{"compound": "InMg6Ba2", "space_group": "C2/m, monoclinic", "method": "r2SCAN", "absorption of a small sphere in water (400 to 700 nm) [μm²/μm³]": 20, "absorption of a small sphere in water (700 to 1350 nm) [μm²/μm³]": 4.8}
{"compound": "Cu4Sc3Ge2Si2", "space_group": "Immm, orthorhombic", "method": "r2SCAN", "absorption of a small sphere in water (400 to 700 nm) [μm²/μm³]": 12, "absorption of a small sphere in water (700 to 1350 nm) [μm²/μm³]": 4.8}